First-principles data

When Sr$_{2}$CaMgCl$_{8}$ [No. 65] is calculated with DFT-r2SCAN, the computed minimum direct band gap is 5.468 eV.
When Cd$_{5}$Be$_{2}$Se$_{2}$Te$_{5}$ [No. 160] is calculated with DFT-r2SCAN, the volume per atom is 29.9 Å³/atom.
We ran OFR2 on NbTiSe$_{4}$ [No. 65] and found that its D(E) averaged from about 0.2 eV below to about 0.2 eV above E$_{F}$ is 0.548 states/eV per atom.
When YZnIn [C2/m] is calculated with PET-OMAD-S (machine-learned potential), the volume per atom is 21.7 Å³/atom.
We ran PET-OMat-S (machine-learned potential) on Pt$_{6}$CdAl [No. 123] (same cell size and shape as Pt$_{6}$InAl) and found that its bulk modulus K is 188 GPa.
We ran DFT-PBEsol on CaFeSb$_{2}$ [No. 129] (under 1 GPa pressure) and found that its computed energy gap is 0.00 eV.
When chalcopyrite copper gallium telluride (-1.5% strain applied along the [100] axis) is calculated with PET-OMat-S (machine-learned potential), the volume per atom is 28.1 Å³/atom.
When ZrMoNi$_{2}$Si$_{4}$ [No. 99] is calculated with PET-OMat-S (machine-learned potential), the C$_{44}$ is 111.9 GPa, the VRH Poisson's ratio is 0.289, the longitudinal sound speed in the polycrystalline material is 6.429 km s⁻¹, the transverse acoustic velocity v$_{T}$ in polycrystalline form is 3.502 km s⁻¹ and the Debye characteristic temperature from elastic data is 480.4 K.